Calculated properties

PET-MAD-S 1.6 (machine-learned potential) gives SrInAlTe₂Se₂ in Pnc2, orthorhombic a bulk modulus of 26 GPa.

r²SCAN gives MgZn₄Se₂STe₂ in Cm, monoclinic a mean electron effective mass of 0.15 electron masses.